Q: What does HSE06 give for Pb2AsAt [R-3m, No. 166]?
A: The calculated band gap is 0.00 eV.

Task: estimate the r2SCAN result for Nb2SeSBr2 [Imm2, No. 44].
Answer: volume 23.5 Å³ per atom